DFT results

| Crystal | Theory | Remark | Result |
|---|---|---|---|
| melt-quenched amorphous 75.8SiO2–15.5P2O5–8.7Al2O3 (mol%) | r2SCAN+rVV10 | a learned potential made the glass; the cells have voids | harmonic lattice specific heat C_V at 100 K 0.264 J/(g K); harmonic lattice specific heat C_V at 150 K 0.412 J/(g K); harmonic lattice specific heat C_V at 200 K 0.539 J/(g K); harmonic lattice specific heat C_V at 250 K 0.645 J/(g K); harmonic lattice specific heat C_V at 300 K 0.735 J/(g K); harmonic lattice specific heat C_V at 400 K 0.872 J/(g K) |
| melt-quenched amorphous 42.9In2O3–30ZnO–27.1HfO2 (mol%) | r²SCAN | a learned potential made the glass | static relative permittivity 15.923 |
| melt-quenched amorphous 76In2O3–24Ga2O3 (mol%) | r2SCAN+rVV10 | a learned potential made the glass | mass density ρ_m 6.542 g cm⁻³; Young's modulus of elasticity 107.820 GPa; mean coordination of the cations 5.417; bond length (mean) 2.111 Å; formation energy -1.824 eV per atom |
| melt-quenched amorphous B46H27N27 (density 2.744 g/cm³) | r2SCAN+rVV10 | a learned potential made the glass; the glass is under strong stress; this method failed its lab check; its conductivities tend to be low | Allen–Feldman κ at 100 K 0.484 W/(m K); Allen–Feldman κ at 150 K 0.888 W/(m K); Allen–Feldman κ at 200 K 1.27 W/(m K); Allen–Feldman κ at 250 K 1.60 W/(m K); Allen–Feldman κ at 400 K 2.29 W/(m K); Allen–Feldman κ at 500 K 2.56 W/(m K) |